First-principles data

Task: estimate the r2SCAN meta-GGA result for gadolinium and germanium co-doped monoclinic HfO₂ (P21/c) on 12.5% and 6.25% of cation sites respectively, with 3.12% of O sites vacant for charge compensation (0 GPa, Hf₂₆Gd₄Ge₂O₆₂ quasirandom supercell, single configuration) (remark: not checked against measurements; a more distorted form of the stress-free monoclinic phase is lower).
Answer: ΔE relative to the polar Pca2_1 phase -13.6 meV per formula unit

Task: estimate the r²SCAN+rVV10 result for a C dangling bond back-bonded to three Si atoms near the Al₂O₃/4H-SiC(0001) interface (0.9 Å into the 4H-SiC from interface 2, the C face, (000-1), of 4H-SiC against Al2O3, total charge 0, reaction: C• + H2 → C-H + H) (remark: one path at one site in one model; the released atom ends up bonded, not free; the start is hardly a minimum; the same calculation in HSE06 missed its lab check).
Answer: activation energy of the forward reaction 0.02 eV

Task: estimate the r²SCAN+rVV10 result for wurtzite BeO with Mg on 4.17% of the cation sites (stress-free, one quasi-random Be46Mg2O48 cell).
Answer: average volume per cation 14.00 Å³, lattice constant ratio (c/a) 1.620 and average internal structural parameter u 0.3782

Task: estimate the r2SCAN meta-GGA result for the H-N pair (Hᵢ–N_{O}) in sinoite (disilicon dinitride oxide) (charge state 0).
Answer: net atomic charge from Bader analysis for one N atom 0.5 Å from the center of the defect -1.99 e, avg. Bader charge (2 Si sites, 1.9 Å from defect center) 3.09 e, avg. Bader charge (2 N sites, 2.6 Å from defect center) -2.31 e, avg. Bader charge (2 N sites, 3.1 Å from defect center) -2.31 e, avg. Bader charge (2 N sites, 3.2 Å from defect center) -2.31 e and net atomic charge from Bader analysis for one O atom 3.3 Å from the center of the defect -1.64 e